[r²SCAN with semicore states] amorphous InGaZnO4 (cooled at 270 K/ps), In atom (bonded to 5 O at 2.08 to 2.26 Å), defect-free, quenched sample 4 (remark: such values missed their lab check, which had only other elements; a learned potential made the glass): ¹¹⁵In quadrupolar coupling constant C_Q = -211 MHz